Computed values

r2SCAN+rVV10 predicts that the reaction Si-H* + RuCp2 → Si-Ru(C5H5)* + CpH (ligand exchange on a hydrogen-ended surface) on Si(100) (2×1) surface with two H per dimer, one on each dimer atom (lateral cell area of 1.18 nm²) has a length of the new Ru-Si bond in the product of 2.40 Å.